Al2CaSe2Te2 (Cccm, #66) by DFT-LDA (remark: doubtful: it includes the strain energy of another functional's geometry) → energy of formation -0.95 eV per atom